First-principles data

Q: What does DFT-HSE06 give for Ga$_4$GeSb$_2$Te (I$\bar{4}$2m, No. 121) (temperature: 300)?
A: The lattice thermal conductivity in its best direction at 300 K by the Boltzmann equation in HSE06 is 13.49 W/(m K), the mean lattice thermal conductivity with one isotope of each element at 300 K by the Boltzmann equation in HSE06 is 13.30 W/(m K), the share of the heat-carrying phonons' scattering that is by four-phonon collisions at 300 K by the Boltzmann equation in HSE06 is 10.2 %, the free path beyond which half of the heat is carried at 300 K by the Boltzmann equation in HSE06 is 128.7 nm, the lattice thermal conductivity along a at 300 K by the Boltzmann equation in HSE06 is 13.49 W/(m K) and the lattice thermal conductivity along b at 300 K by the Boltzmann equation in HSE06 is 13.49 W/(m K).

Task: estimate the HSE06+D3 result for NdBiO2Cl2 (P4/nmm) (temperature: 300).
Answer: lattice thermal conductivity in its best direction at 300 K by the Boltzmann equation in HSE06 3.69 W/(m K), mean lattice thermal conductivity with one isotope of each element at 300 K by the Boltzmann equation in HSE06 2.82 W/(m K), share of the heat-carrying phonons' scattering that is by four-phonon collisions at 300 K by the Boltzmann equation in HSE06 12.0 %, free path beyond which half of the heat is carried at 300 K by the Boltzmann equation in HSE06 7.5 nm, lattice thermal conductivity along a at 300 K by the Boltzmann equation in HSE06 3.69 W/(m K) and lattice thermal conductivity along b at 300 K by the Boltzmann equation in HSE06 3.69 W/(m K)

Task: estimate the DFT-HSE06 result for MgBe$_2$Te$_3$ (Cmc2$_1$, No. 36) (temperature: 300).
Answer: lattice thermal conductivity in its best direction at 300 K by the Boltzmann equation in HSE06 19.06 W/(m K), mean lattice thermal conductivity with one isotope of each element at 300 K by the Boltzmann equation in HSE06 20.85 W/(m K), share of the heat-carrying phonons' scattering that is by four-phonon collisions at 300 K by the Boltzmann equation in HSE06 11.7 %, free path beyond which half of the heat is carried at 300 K by the Boltzmann equation in HSE06 127.3 nm, lattice thermal conductivity along a at 300 K by the Boltzmann equation in HSE06 15.97 W/(m K) and lattice thermal conductivity along b at 300 K by the Boltzmann equation in HSE06 17.38 W/(m K)

Task: estimate the DFT-HSE06 result for CdAlBiTe (Pca2$_1$, No. 29) (temperature: 300).
Answer: lattice thermal conductivity in its best direction at 300 K by the Boltzmann equation in HSE06 4.33 W/(m K), mean lattice thermal conductivity with one isotope of each element at 300 K by the Boltzmann equation in HSE06 3.86 W/(m K), share of the heat-carrying phonons' scattering that is by four-phonon collisions at 300 K by the Boltzmann equation in HSE06 16.0 %, free path beyond which half of the heat is carried at 300 K by the Boltzmann equation in HSE06 161.3 nm, lattice thermal conductivity along a at 300 K by the Boltzmann equation in HSE06 3.65 W/(m K) and lattice thermal conductivity along b at 300 K by the Boltzmann equation in HSE06 3.51 W/(m K)

Q: What does DFT-HSE06 give for Cu$_2$MgSiSeS$_3$ (Pmn2$_1$, No. 31) (temperature: 300)?
A: The lattice thermal conductivity in its best direction at 300 K by the Boltzmann equation in HSE06 is 4.03 W/(m K), the mean lattice thermal conductivity with one isotope of each element at 300 K by the Boltzmann equation in HSE06 is 3.53 W/(m K), the share of the heat-carrying phonons' scattering that is by four-phonon collisions in HSE06 at 300 K is 12.6 %, the free path beyond which half of the heat is carried at 300 K by the Boltzmann equation in HSE06 is 124.6 nm, the lattice thermal conductivity along a at 300 K by the Boltzmann equation in HSE06 is 4.03 W/(m K) and the lattice thermal conductivity along b at 300 K by the Boltzmann equation in HSE06 is 2.84 W/(m K).

Q: What does DFT-HSE06 give for SrGa$_4$O$_7$ (C2/c, No. 15) (temperature: 300)?
A: The lattice thermal conductivity in its best direction at 300 K by the Boltzmann equation in HSE06 is 6.97 W/(m K), the mean lattice thermal conductivity with one isotope of each element at 300 K by the Boltzmann equation in HSE06 is 5.41 W/(m K), the share of the heat-carrying phonons' scattering that is by four-phonon collisions at 300 K by the Boltzmann equation in HSE06 is 12.2 %, the free path beyond which half of the heat is carried at 300 K by the Boltzmann equation in HSE06 is 38.2 nm, the lattice thermal conductivity along a at 300 K by the Boltzmann equation in HSE06 is 4.85 W/(m K) and the lattice thermal conductivity along b at 300 K by the Boltzmann equation in HSE06 is 4.38 W/(m K).

Task: estimate the DFT-HSE06 result for stannite CuZn$_2$InS$_4$ (temperature: 300).
Answer: lattice thermal conductivity in its best direction at 300 K by the Boltzmann equation in HSE06 13.63 W/(m K), mean lattice thermal conductivity with one isotope of each element at 300 K by the Boltzmann equation in HSE06 13.68 W/(m K), share of the heat-carrying phonons' scattering that is by four-phonon collisions at 300 K by the Boltzmann equation in HSE06 16.3 %, free path beyond which half of the heat is carried at 300 K by the Boltzmann equation in HSE06 260.3 nm, lattice thermal conductivity along a at 300 K by the Boltzmann equation in HSE06 13.46 W/(m K) and lattice thermal conductivity along b at 300 K by the Boltzmann equation in HSE06 13.46 W/(m K)

Task: estimate the DFT-HSE06 result for AgIn$_5$Se$_8$ (P$\bar{4}$2m, No. 111) (temperature: 300).
Answer: lattice thermal conductivity in its best direction at 300 K by the Boltzmann equation in HSE06 3.09 W/(m K), mean lattice thermal conductivity with one isotope of each element at 300 K by the Boltzmann equation in HSE06 2.55 W/(m K), share of the heat-carrying phonons' scattering that is by four-phonon collisions at 300 K by the Boltzmann equation in HSE06 19.0 %, free path beyond which half of the heat is carried at 300 K by the Boltzmann equation in HSE06 68.6 nm, lattice thermal conductivity along a at 300 K by the Boltzmann equation in HSE06 3.09 W/(m K) and lattice thermal conductivity along b at 300 K by the Boltzmann equation in HSE06 3.09 W/(m K)